Calculated properties

When a primary B recoil in BN (boron nitride) (hexagonal BN structure, bonded to 3 N, 192-atom cell at 0 K, at r2SCAN+rVV10's lattice, kicked about 3° off [10-10], 59° from pointing at a bonded neighbour, on a line that passes 0.1 Å from the N atom 2.9 Å ahead, one trajectory after a recoil of 67.5 eV) is calculated with r2SCAN molecular dynamics, the final number of boron vacancies (V_B) is 0.00, the final number of nitrogen vacancies (V_N) is 1, the final N_int + N_off-site + N_antisite is 2, the number of replacement atoms (excluding antisites) is 0.00 and the distance between the initial and final positions of the primary knock-on atom (PKA) is 0.1 angstrom.